{"compound": "polar orthorhombic (Pca2_1) Hf0.5Zr0.5O2, La on 3.12% of cation sites, Ga on 3.12% of cation sites, compensating O vacancies on 1.56% of O sites", "system": "unstressed, one Hf15Zr15LaGaO63 SQS, uniform polarization inversion, polar → tetragonal → reversed polar", "method": "r2SCAN+rVV10", "remark": "this method missed its lab check; the tetragonal structure is distorted; real films switch at far lower fields", "Ec,int from the path's maximum slope, forward direction [MV/cm]": 18.1, "backward intrinsic coercive field (maximum-slope estimate from the switching path) [MV/cm]": 10.4}
{"compound": "O–H bond in gas-phase OH", "method": "B2GP-PLYP-D3(BJ)//ωB97X-D3(BJ)", "remark": "not checked against measurements", "BDE(0 K) [eV]": 4.27}
{"compound": "CF3 adsorbate on the (0001) surface of α-quartz SiO2 with a geminal silanol coverage of 9.7 per nm²", "system": "adsorbed as the whole molecule, 0.70 per square nanometre", "method": "r2SCAN+rVV10", "remark": "this method missed its lab check", "adsorbate binding energy Eb (more negative = stronger binding) [eV]": -0.24}
{"compound": "gas-phase dissociation Nb(NtBu)(NEt2) → Nb(NEt2) + NtBu", "method": "r2SCAN-D4//ωB97X-D3(BJ)", "remark": "not checked against measurements; a ground state's spin is unsure", "BDE(0 K) [eV]": 4.95}
{"compound": "cleavage of the Ge(NH2)–F bond in gas-phase GeF(NH2)", "method": "B2GP-PLYP-D3(BJ)//ωB97X-D3(BJ)", "remark": "not checked against measurements", "BDE(0 K) [eV]": 5.49}
{"compound": "In-Ga-Zn oxide (amorphous, 2:1:2 metal atomic ratio)", "system": "O atom (bonded to 1 In, 1 Ga and 2 Zn at 1.83 to 2.26 Å), no defects, quench #2", "method": "DFT (r2SCAN)", "remark": "such values missed their lab check; a learned potential made the glass", "¹⁷O quadrupole coupling C_Q (eQV_zz/h) [MHz]": -1.37, "asymmetry parameter of the nuclear quadrupole interaction": 0.23}
{"compound": "an O vacancy in a stack of amorphous HfO2 between TiN(001) electrodes", "system": "2.2 Å from the electrode's outer plane at interface 2, at a site bonded to 3 Hf + 1 Ti, 8.6×10¹³ per cm²", "method": "DFT (PBEsol)", "remark": "one site in one model; the defect moves or rebonds away from this site; not checked against measurements", "E^f at EF of the metal electrode, vs. O2 molecules [eV]": 5.25, "E_scav(O), this site → interstitial in the electrode interior (negative = exothermic) [eV]": 6.80, "O scavenging energy with this site's O substituting at an already empty N site in the electrode (negative = energy gain) [eV]": 0.93, "energy change on moving this site's O atom to the closer interface (negative if energetically favorable) [eV]": 0.95}
{"compound": "reaction Al(acac)(CH3)* → Al(acac)* + CH3* on Al/Ni-terminated NiAl(110)", "system": "acac: acetylacetonate", "method": "harmonic transition-state theory on r2SCAN+rVV10//rev-vdW-DF2", "remark": "the same calculation in rev-vdW-DF2 missed its lab check on barriers", "base-10 logarithm of the forward reaction rate constant in s⁻¹ at 200 °C": 3.0, "base-10 logarithm of the forward reaction rate constant in s⁻¹ at 300 °C": 4.6, "base-10 logarithm of the forward reaction rate constant in s⁻¹ at 400 °C": 5.7, "log10 of the reverse rate coefficient in s⁻¹ per surface site at 300 °C, for unit coverages of the reacting species": 8.7}